First-principles data

At the DFT (PBEsol) level, O transport along the (10-12)/[1-210] symmetric tilt grain boundary in hexagonal close-packed Ti (remark: the same calculation in r2SCAN missed its lab check; not relaxed in its magnetic state) shows a migration activation energy E<sub>m</sub> of the O interstitial along [1-210] of 1.41 eV and a migration activation energy E<sub>m</sub> of the O interstitial along [10-1-1] of 1.75 eV.